DFT results

Compound & Space group & Case & Method & Result \\
\hline
RhLa$_3$O$_7$ & Cmcm & - & GGA-PBEsol & near-Fermi-level density of states (DOS, window half-width ≈ 0.4 eV) 0.409 states/eV per atom; G$_{VRH}$ 57.52 GPa; aggregate Young's modulus Y (VRH) 149.2 GPa; highest Γ-point phonon frequency of the simulation cell 587.8 cm⁻¹; maximum local spin moment 0.882 μB; Poisson's ratio ν$_H$ in the Hill approximation 0.297 \\
TaCs3O4(100) slab & I-42m & film 15.3 angstroms in thickness & HSE & calculated E$_g$ 3.89 eV \\